DFT results

r²SCAN+rVV10 gives amorphous (Al0.62Lu0.38)2O3 (remark: a learned potential made the glass) a density ρ of 5.78 g/cm³.

r²SCAN+rVV10 gives amorphous Ta91Ti9 oxide (remark: a learned potential made the glass) a density ρ of 7.265 g/cm³, a Young's modulus of 94.057 GPa, an average coordination number of the cations of 5.622, a bond length (mean) of 1.954 Å and a ΔE_f of -3.047 eV/atom.

r²SCAN+rVV10 predicts that amorphous Si21.8Ba9.3Zr9.3O35.8N23.8 (remark: a learned potential made the glass) has a density ρ of 4.164 g/cm³, a Young's modulus of 99.102 GPa, an average coordination number of the cations of 5.283, a bond length (mean) of 2.206 Å and a ΔE_f of -2.423 eV/atom.

r²SCAN+rVV10 predicts that amorphous germanium-antimony-selenium (7 at.% Ge, 25 at.% Sb and 68 at.% Se) (remark: a learned potential made the glass) has a density ρ of 4.87 g/cm³.

r²SCAN+rVV10 predicts that amorphous Zr32.9Al3.7O47.6N15.9 (remark: a learned potential made the glass) has a density ρ of 5.39 g/cm³.

r²SCAN+rVV10 gives amorphous Al63Si37 oxynitride with 22% N (remark: a learned potential made the glass) a density ρ of 2.855 g/cm³, a Young's modulus of 140.756 GPa, an average coordination number of the cations of 4.224, a bond length (mean) of 1.768 Å and a ΔE_f of -2.642 eV/atom.

r²SCAN+rVV10 predicts that amorphous Ge13Te52S35 (remark: a learned potential made the glass) has a density ρ of 4.52 g/cm³.

r²SCAN+rVV10 predicts that amorphous As30Ge20Sn15Te35 (remark: a learned potential made the glass) has a density ρ of 5.53 g/cm³.

r²SCAN+rVV10 gives amorphous Ge28Si24As8Se40 (remark: a learned potential made the glass) a density ρ of 4.155 g/cm³, a Young's modulus of 39.460 GPa, a mean coordination of 3.123, a bond length (mean) of 2.405 Å and a ΔE_f of -0.134 eV/atom.

r²SCAN+rVV10 predicts that amorphous Sn57Ga23Ge20 oxide (remark: a learned potential made the glass) has a density ρ of 5.82 g/cm³.

r²SCAN+rVV10 predicts that amorphous Ta-Ti-Al-O (cation ratio Ta:Ti:Al = 55:38:7) (remark: a learned potential made the glass) has a density ρ of 6.220 g/cm³, a Young's modulus of 100.958 GPa, an average coordination number of the cations of 5.545, a bond length (mean) of 1.943 Å and a ΔE_f of -3.118 eV/atom.

r²SCAN+rVV10 gives amorphous Al49Si32P19 oxide (remark: a learned potential made the glass) a density ρ of 2.547 g/cm³, a Young's modulus of 85.267 GPa, an average coordination number of the cations of 4.151, a bond length (mean) of 1.686 Å and a ΔE_f of -2.950 eV/atom.

r²SCAN+rVV10 predicts that amorphous Al-Li-Ti-O (cation ratio Al:Li:Ti = 67:20:13) (remark: a learned potential made the glass) has a density ρ of 3.08 g/cm³.

a learned potential gives amorphous silicon-arsenic-sulfur (19 at.% Si, 22 at.% As and 59 at.% S) a density ρ of 2.232 g/cm³, a number density n of 32.994 atoms/nm³ and a mean coordination number ⟨r⟩ of 2.612.

a learned potential gives amorphous Si19.7Al18.9O48.5N12.9 a density ρ of 2.712 g/cm³, a number density n of 80.852 atoms/nm³ and an average coordination number of the cations of 4.147.

r²SCAN+rVV10 gives amorphous Sn-Zn-Al-O (cation ratio Sn:Zn:Al = 50:34:16) (remark: a learned potential made the glass) a density ρ of 5.912 g/cm³, a Young's modulus of 120.313 GPa, an average coordination number of the cations of 5.184, a bond length (mean) of 2.012 Å and a ΔE_f of -1.920 eV/atom.